formula, space group, functional, remark, electron band mass [m_0]
As₂Te₅, "Fdd2, No. 43", SCAN+rVV10, -, 0.33
Cd₄HgSTe₄, "R3m, No. 160", TASK, -, 0.11
Cd₂Zn₂S₃Se, "Amm2, No. 38", LDA, -, 0.11
Al₃Ga₅C₂O₈, "P1, No. 1", r2SCAN+D4, -, 0.34
Sr₂Ag₂AsPO₈, "Amm2, No. 38", WC, -, 0.38
Ga3PAsSb, Imm2, MS0, -, 0.05
Al₂SiTe, "I4̄2d, No. 122", GGA-PBEsol, doubtful, 0.33
ScGe₂NbO₈, "I4̄m2, No. 119", GGA-PBEsol, -, 1.58
Rb2ScCl5, P4/mmm, WC, doubtful, 2.42
CsNa₂SbO₄, "I4̄2m, No. 121", r²SCAN, -, 0.46
K2Y2SeS3, Cm, GGA-PBEsol, doubtful: it relaxed to a cell whose proportions differ from the given one's by over 8%, 0.64
BaCa₂I₅Br, "Cm, No. 8", GGA-PBEsol, doubtful, 0.70
CsK₂InCl₆, "R3, No. 146", LAK, -, 0.65
BeZn2CdTe4, P-42m, r2SCAN+SOC, -, 0.16
H2InBr5, P1, optB88-vdW, -, 0.65
CsRbCa2P2, P4mm, TPSS, -, 0.28
HfSnGe₂O₈, "Cmmm, No. 65", GGA-PBEsol, -, 0.28
Rb₂SnBrI₃, "Immm, No. 71", HLE16, -, 0.21
Rb₂TaNbO₆, "R3m, No. 160", LDA, -, 0.50
Li₂SrCaAs₂, "P3̄m1, No. 164", TASK, -, 0.50
NaMg2AlS4, I-42m, LDA, -, 0.26
Sr₂HgI₄, "R3̄m, No. 166", rVV10, doubtful, 0.80
Mg2CdZnTe3Se, Pmm2, LDA, -, 0.12
AuAlSiSe4, I-4, GGA-PBEsol, -, 0.16